compound  symmetry  case  observed  functional  remark  result
Fe3O4  F-43m  -  Fe3O4 (Fd-3m): ordered moment = 4 μB (powder, for Fe, 298 K, A (tetrahedral) site, room temperature uncertain)  AM05  -  D(E) averaged from about 0.4 eV below to about 0.4 eV above EF 0.807 states/eV per atom; spin polarisation near the Fermi level -30.03 %; highest spin moment of any atom 3.758 μB
AlCu  Fd-3m  -  -  PBE+D3(BJ)  doubtful  D(E) averaged from about 0.4 eV below to about 0.4 eV above EF 0.339 states/eV per atom
B2NP  P3m1  -  -  DFT (LDA)  -  D(E) averaged from about 0.4 eV below to about 0.4 eV above EF 0.229 states/eV per atom
ZrTi4V2N7  R3m  -  -  WC  -  D(E) averaged from about 0.4 eV below to about 0.4 eV above EF 0.525 states/eV per atom
W2TiVO8  Immm  -  -  LDA+U  not the ground state  D(E) averaged from about 0.4 eV below to about 0.4 eV above EF 0.260 states/eV per atom; spin polarisation near the Fermi level 2.34 %; highest spin moment of any atom 1.925 μB
In2AsSb  P4mm  initialized in orthorhombic Pmm2  -  PBEsol+D3(BJ)  doubtful  D(E) averaged from about 0.4 eV below to about 0.4 eV above EF 0.368 states/eV per atom
SnGe  P3m1  -  -  DFT-r2SCAN  -  D(E) averaged from about 0.4 eV below to about 0.4 eV above EF 0.118 states/eV per atom
Pt2SeTe3  P-1  -  -  DFT-r2SCAN  doubtful  D(E) averaged from about 0.4 eV below to about 0.4 eV above EF 0.308 states/eV per atom
SnSi3  P3m1  at 6 GPa  -  rev-vdW-DF2  -  D(E) averaged from about 0.4 eV below to about 0.4 eV above EF 0.167 states/eV per atom
WMo3Ru12  Pmm2  uniaxial strain ∥ [001]: -3%  -  DFT (LDA)  -  D(E) averaged from about 0.4 eV below to about 0.4 eV above EF 0.930 states/eV per atom
Fe2IrPd  P4/mmm  +1.6% biaxial strain parallel to (001)  -  DFT-r2SCAN  doubtful: the average over energy may be far from the value at the Fermi level itself, and can even change the other way  D(E) averaged from about 0.4 eV below to about 0.4 eV above EF 0.564 states/eV per atom
Ta3VS10  P4mm  lattice parameters set to Ta3NbS10 values  -  DFT-PBEsol  -  D(E) averaged from about 0.4 eV below to about 0.4 eV above EF 0.486 states/eV per atom; spin polarisation near the Fermi level 25.05 %; highest spin moment of any atom 0.980 μB
Ti2TaNbCo8  P3m1  -  -  PBE+rVV10L  -  D(E) averaged from about 0.4 eV below to about 0.4 eV above EF 1.470 states/eV per atom; spin polarisation near the Fermi level -11.81 %; highest spin moment of any atom 0.817 μB
VNbMo2O10  P4mm  -  -  LAK  doubtful  D(E) averaged from about 0.4 eV below to about 0.4 eV above EF 0.175 states/eV per atom
TaRuN2  P-6  -  -  DFT-PBEsol  -  D(E) averaged from about 0.4 eV below to about 0.4 eV above EF 0.622 states/eV per atom
Hf3CN2  C2/m  C2/m-ordered, unlike-pair fraction 44%  -  DFT-PBEsol  -  D(E) averaged from about 0.4 eV below to about 0.4 eV above EF 0.246 states/eV per atom; E_rel (reference: C2/m ordering, 50% unlike pairs) -0.574 meV atom⁻¹
Nb2AsP  Cm  uniaxial strain ∥ [100]: -1.5%  -  DFT-r2SCAN  -  D(E) averaged from about 0.4 eV below to about 0.4 eV above EF 0.245 states/eV per atom; energy relative to the unstrained structure 2.523 meV atom⁻¹; axial stress under uniaxial loading (tensile positive) -3.134 GPa
VW2N3  R32  R32-ordered, unlike-pair fraction 67%  -  DFT-r2SCAN  -  D(E) averaged from about 0.4 eV below to about 0.4 eV above EF 0.480 states/eV per atom
Ta2HfNbCo6Al2  P3m1  -  -  DFT-PBEsol  -  D(E) averaged from about 0.4 eV below to about 0.4 eV above EF 1.196 states/eV per atom
Co4Cu3Al7  P3m1  uniaxially strained by +1.6% along [11-20], zero transverse strain  -  DFT-PBE  -  D(E) averaged from about 0.4 eV below to about 0.4 eV above EF 0.638 states/eV per atom; spin polarisation near the Fermi level -32.14 %; highest spin moment of any atom 1.205 μB; energy relative to the unstrained structure 1.877 meV atom⁻¹; axial stress under uniaxial loading (tensile positive) 2.749 GPa
Ru6MoSi6  P6/mmm  -  -  DFT-PBE  doubtful: the average over energy may be far from the value at the Fermi level itself, and can even change the other way  D(E) averaged from about 0.4 eV below to about 0.4 eV above EF 0.697 states/eV per atom
PtNi6  R-3m  FM ordering  -  optB88-vdW  -  D(E) averaged from about 0.4 eV below to about 0.4 eV above EF 1.550 states/eV per atom; spin polarisation near the Fermi level -65.26 %; highest spin moment of any atom 0.681 μB
TiMn2  P63/mmc  -1% biaxial strain in the (0001) plane  -  DFT-PBEsol  -  D(E) averaged from about 0.4 eV below to about 0.4 eV above EF 1.263 states/eV per atom; energy relative to the unstrained structure 2.884 meV atom⁻¹; direction-averaged in-plane stress σip (positive for tension) -3.841 GPa
Al3B5As8  P3m1  -  -  PBE+D3(BJ)  -  D(E) averaged from about 0.4 eV below to about 0.4 eV above EF 0.310 states/eV per atom